Calculated properties

* MnFeS2 (P-4m2), sheet, 4 layers: HSEsol calculated band gap 0.00 eV
* Sc2Au2Zn3(100) surface (C2/m), t_film = 8.8 Å: HSE06 calculated band gap 0.00 eV
* Y2CrMoCSi2 (Cm): r2SCAN+rVV10 calculated band gap 0.00 eV
* HfCo4As2(100) surface (P42/mnm), t_film = 10.4 Å: HSE06 calculated band gap 0.00 eV
* Ni3Au2CuSn6 (P-31m), (11-20) surface, 10.6 Å film: HSE06 calculated band gap 0.00 eV
* germanium nitride, (0001)-cut slab, ≈8 Å thick, N → As substitution at the outermost N sites: GGA-PBEsol calculated band gap 0.92 eV
* HfNiGe (P63mc), (10-10) surface, 14.0 Å film: r²SCAN calculated band gap 0.00 eV
* AlInB8P6Sb4 (Pm): HSE12s calculated band gap 0.68 eV
* Ta2Te3 (C2/m), 2D slab, 1-layer slab: HISS calculated band gap 0.00 eV
* LaY3Sb3Bi (Immm): HSE06 calculated band gap 0.00 eV
* RuIrO4 (Cmmm): PBEsol+DMFT calculated band gap 0.00 eV
* Ba3Pd7In2, (100)-cut slab, thickness: approx. 14 Å, indexing: ordered cell, substitution: Al for outermost In: r²SCAN calculated band gap 0.00 eV
* Pb2OF2 (P42/nmc), (100) surface, 12.3 Å film: HSE06 calculated band gap 4.32 eV
* magnesium telluride (R-3m), 2D slab, 4-layer: rVV10 calculated band gap 2.06 eV [lab value: bulk MgTe (phase not stated): band gap = 3.49 eV]
* Ca2CdAsBi(100) surface (Cmc21), t_film = 4.5 Å: LDA calculated band gap 0.25 eV
* Nb5Te (Cmmm): HSE06 calculated band gap 0.00 eV
* Ag2AlF5, (010) film, about 14 Å thick (on the ordered crystal's own axes), with Br for the outermost F: HSE06 calculated band gap 1.82 eV
* Ti5PtZn2 (I4/mmm), (100) surface, 9.5 Å film: HSE06 calculated band gap 0.00 eV
* MgBiS2Br (C2/m): HISS calculated band gap 3.35 eV
* TiPt2Al (P4/mmm): HSE06 calculated band gap 0.00 eV
* Sn4PtS10 (C2/m), 2D slab, 2-layer: N12 calculated band gap 1.61 eV
* Na4TlI5(010) surface (Immm), t_film = 9.9 Å: HISS+SOC calculated band gap 3.79 eV
* In4BiSb3S8 (R-3m): AM05 calculated band gap 0.00 eV
* Hg2ZnSTe2 (P3m1): GGA-PBEsol calculated band gap 0.00 eV